{"formula": "low-density non-crystalline InGaZnO₄ (mass density 4.75 g/cm³)", "case": "O atom (bonded to 1 In, 1 Ga and 1 Zn; 3.10 Å from the defect) at an O vacancy holding one H (charge -1; as H on metal; the missing O was bonded to 1 In, 1 Ga and 1 Zn; nearest metals In at 1.7 Å, Zn at 1.8 Å, Ga at 2.3 Å, In at 3.7 Å and In at 4.2 Å)", "xc": "r²SCAN", "remark": "not checked against measurements; a learned potential made the glass; metals trap two of the electrons, and in HSE06 such forms are almost never as stable as charge +1; without the cell's charged background, about 0.2 eV higher per unit of positive charge; with the core hole its sign may differ", "initial-state chemical shift of the O 1s binding energy from its mean in the defect-free film [eV]": -0.46, "defect-induced initial-state shift in the O 1s binding energy of the same atom [eV]": 0.07}